Calculated properties

free-standing (110) slab of monoclinic (P21/c) Hf0.5Zr0.5O2 with 8 cation layers, alternating Hf and Zr planes, 1 O per surface per 38 Å² cell replaced by 2 F each by LDA on r2SCAN+rVV10 geometries (remark: not checked against measurements) -> specific surface energy (mean of both faces, relative to the crystal and free HF and H2O at 0 K) 0.47 J m-2, excess energy over the bulk monoclinic (P21/c) polymorph and free HF and H2O molecules at 0 K 141.7 meV per cation, relative energy of the parent bulk polymorph, referenced to bulk monoclinic P21/c 0.3 meV per cation, substitution energy per O replaced with 2 F, relative to the clean slab, with HF as reactant and H2O as by-product (negative if exothermic) -2.777 eV, absolute vacuum-level difference between the two surfaces 0.04 eV
a free-standing (111) film of 5 cation layers cut from monoclinic (P21/c) HfO2, with 2 × (O replaced by NH) on each face per 49 Å² cell by r2SCAN on r2SCAN+rVV10 geometries (remark: not checked against measurements) -> specific surface energy (mean of both faces, relative to the crystal and free NH3 and H2O at 0 K) 2.13 J m-2, excess energy over the bulk monoclinic (P21/c) polymorph and free NH3 and H2O molecules at 0 K 647.0 meV per cation, total-energy change per substitution of NH for O on the bare film, with uptake of NH3 and release of H2O (negative when energetically favoured) 0.980 eV
slab model of the orthorhombic Pca21 ZrO2 (111) surface (free-standing, 5 cation layers), polar axis c, in-plane lattice relaxed, with areas as cut, with 1 × (OH⁻ added on the positive face and H⁺ added on the negative face) per 46 Å² cell by LDA on r2SCAN+rVV10 geometries (remark: not checked against measurements) -> specific surface energy (mean of both faces, relative to the crystal and free H2O at 0 K) 0.95 J m-2, energy measured from the monoclinic (P21/c) bulk and a reservoir of free H2O at 0 K 312.1 meV per cation, relative energy of the parent bulk polymorph, referenced to bulk monoclinic P21/c 40.1 meV per cation, reaction energy relative to the bare film per pair of charges added to the surfaces, with uptake of H2O (negative if favorable) -2.852 eV